Computed values

At the PBEsol on HSE06 geometries level, a vacancy of Hf next to a vacancy of O in HfZrO4 (space group Pc) (polar orthorhombic phase, Hf and Zr in alternate (001) planes, charge -1, spin 1/2, on the O site with 2 Hf and 1 Zr at a mean 2.11 Å, about C1 symmetry, nucleus: Zr with 7 O at 2.10 to 2.25 Å, 2.1 Å from the atom with the most spin) (remark: this charge is never the stable one; the isotropic part lacks core polarization) shows an axial hyperfine parameter b of ⁹¹Zr (defined by A∥ = a + 2b) of -0.83 MHz.
At the HSE06 level, an interstitial H atom (H_i) in baddeleyite (zirconia) (charge 0, spin 1/2, about C1 symmetry, nucleus: Zr with 7 O at 2.13 to 2.26 Å and 1 H at 2.36 Å, with the most spin) (remark: hardly checked against measurements for such a metal; this charge is never the stable one; the orbital term is left out, and may be large; the isotropic part lacks core polarization) shows an axial hyperfine parameter b of ⁹¹Zr (defined by A∥ = a + 2b) of -11.1 MHz.